Computed values

1. β-silicon nitride (space group P63/m), Ta_i center, charge -2, spin 1/2, about C1 symmetry, nucleus: Ta with 5 N at 2.39 to 2.69 Å and 3 Si at 2.46 to 2.70 Å, part of the defect and with the most spin: r2SCAN on HSE06 geometries (remark: transition-metal guests' couplings missed their lab check; a lower, rearranged state exists; the orbital term is left out, and may be large; the isotropic part lacks core polarization; in a test radical the isotropic part was over 25% off the all-electron value) ¹⁸¹Ta anisotropic hyperfine parameter b (A∥ = a + 2b) -7.19 MHz
2. baddeleyite-type hafnium oxide, Ta_i center, charge 0, spin 1/2, about C1 symmetry, nucleus: Ta with 6 O at 2.07 to 2.35 Å and 3 Hf at 2.60 to 2.83 Å, part of the defect and with the most spin: r2SCAN on HSE06 geometries (remark: transition-metal guests' couplings missed their lab check; the orbital term is left out, and may be large; the isotropic part lacks core polarization; in a test radical the isotropic part was over 25% off the all-electron value) ¹⁸¹Ta anisotropic hyperfine parameter b (A∥ = a + 2b) 102 MHz